Calculated properties

r²SCAN+rVV10 predicts that triclinic HfCd7Sn8Sb8As8 (P1) has a site magnetic moment (max.) of 0.32 Bohr magnetons, a saturation magnetisation μ_0M_s of 0.00 T, an absolute value of the spin polarization at EF of 0.00 % and an energy change from FM to the most stable non-FM ordering of -17 meV per magnetic atom.

DFT-r2SCAN predicts that orthorhombic Mn3As (Cmcm) has a site magnetic moment (max.) of 3.93 Bohr magnetons, a saturation magnetisation μ_0M_s of 0.00 T and an absolute value of the spin polarization at EF of 0.00 %.

DFT-r2SCAN gives PuCo2Si2 (I4/mmm) a site magnetic moment (max.) of 4.70 Bohr magnetons, a saturation magnetisation μ_0M_s of 0.00 T, an absolute value of the spin polarization at EF of 0.00 % and an energy change from FM to the most stable non-FM ordering of -78 meV per magnetic atom.

r²SCAN+rVV10 gives monoclinic SrPdF5 (C2/c) a site magnetic moment (max.) of 0.44 Bohr magnetons, a saturation magnetisation μ_0M_s of 0.00 T and an energy change from FM to the most stable non-FM ordering of -62 meV per magnetic atom.

DFT-r2SCAN gives cubic Mn23B6 (Fm-3m) (remark: the magnetic order is undecided) a site magnetic moment (max.) of 3.58 Bohr magnetons, a saturation magnetisation μ_0M_s of 0.24 T and an absolute value of the spin polarization at EF of 35 %.

DFT-r2SCAN predicts that orthorhombic Mn3Pd5 (Cmmm) has a site magnetic moment (max.) of 4.16 Bohr magnetons, a saturation magnetisation μ_0M_s of 0.42 T, an absolute value of the spin polarization at EF of 4 % and an energy change from FM to the most stable non-FM ordering of -82 meV per magnetic atom. In the lab, Mn3Pd5 (Cmmm) shows an ordered moment of 4.2 μB (orthorhombic, powder, for Mn, one of two inequivalent Mn sites, neutron diffraction).

DFT-r2SCAN predicts that orthorhombic Ti2PtAl3 (Cmmm) has a site magnetic moment (max.) of 0.44 Bohr magnetons, a saturation magnetisation μ_0M_s of 0.00 T, an absolute value of the spin polarization at EF of 0.00 % and an energy change from FM to the most stable non-FM ordering of -15 meV per magnetic atom.

DFT-r2SCAN gives C15 UIr2 a site magnetic moment (max.) of 2.08 Bohr magnetons, a saturation magnetisation μ_0M_s of 0.46 T, an absolute value of the spin polarization at EF of 26 % and an energy change from FM to the most stable non-FM ordering of 14 meV per magnetic atom.

DFT-r2SCAN predicts that orthorhombic Rb3FeS3 (Cmce) has a site magnetic moment (max.) of 3.51 Bohr magnetons, a saturation magnetisation μ_0M_s of 0.00 T and an energy change from FM to the most stable non-FM ordering of -164 meV per magnetic atom.

DFT-r2SCAN predicts that orthorhombic Sc3PN (Cmcm) (remark: the magnetic order is undecided) has a site magnetic moment (max.) of 0.06 Bohr magnetons, a saturation magnetisation μ_0M_s of 0.06 T, an absolute value of the spin polarization at EF of 12 % and an energy change from FM to the most stable non-FM ordering of 1 meV per magnetic atom.

DFT-r2SCAN gives Y17CoZr6O36 (P1) (remark: the magnetic order is undecided) a site magnetic moment (max.) of 1.88 Bohr magnetons and a saturation magnetisation μ_0M_s of 0.00 T.

r²SCAN+rVV10 gives hexagonal ZrCoGa (P-62m) (remark: the magnetic order is undecided) a site magnetic moment (max.) of 0.95 Bohr magnetons, a saturation magnetisation μ_0M_s of 0.07 T, an absolute value of the spin polarization at EF of 7 % and an energy change from FM to the most stable non-FM ordering of -26 meV per magnetic atom.